| Compound | Case | Functional | Remark | Result |
|---|---|---|---|---|
| Hf₀.₅Zr₀.₅O₂ in the tetragonal P42/nmc structure with Ta replacing 6.25% of the cations and N replacing 3.12% of the anions | stress-free, one quasi-random Hf15Zr15Ta2O62N2 cell | r2SCAN+rVV10 | the cell is held, and may deform if free | effective polar-mode frequency 187 1/cm |
| tetragonal (P42/nmc) ZrO2 with Si on 9.38% of the cation sites | stress-free, one quasi-random Zr29Si3O64 cell | r2SCAN+rVV10 | the tetragonal cell is distorted, and is tetragonal only on average; the cell is held, and may deform if free | effective polar-mode frequency 239 1/cm |
| monoclinic P21/c phase of ZrO₂ with 6.25 cat.% La, a compensating O-vacancy site fraction of 1.56% and an uncompensated one of 1.56% | stress-free, one quasi-random Zr30La2O62 cell | r2SCAN+rVV10 | the gap is narrow, which makes responses unsure | effective polar-mode frequency 333 1/cm |
| Zn-W co-doped wurtzite AlN with 25% Zn and 8.33% W on the cation sites | stress-free, one quasi-random Al32Zn12W4N48 cell | r2SCAN+rVV10 | the gap is narrow, which makes responses unsure | effective polar-mode frequency perpendicular to the c-axis 561 1/cm; effective IR-active phonon frequency for E ∥ c 536 1/cm |
| t-HfO₂:Dy (P42/nmc) with 12.5% Dy on the cation sublattice and 3.12% charge-compensating V_O on the O sublattice | stress-free, one quasi-random Hf28Dy4O62 cell | r2SCAN+rVV10 | the tetragonal cell is distorted, and is tetragonal only on average; the cell is held, and may deform if free | effective polar-mode frequency 230 1/cm |
| tetragonal polymorph of HfO₂ (P42/nmc) with 9.38% of its cation sites taken by Y and 9.38% by P | stress-free, one quasi-random Hf26Y3P3O64 cell | r2SCAN+rVV10 | the tetragonal cell is distorted, and is tetragonal only on average; the cell is held, and may deform if free | effective polar-mode frequency 232 1/cm |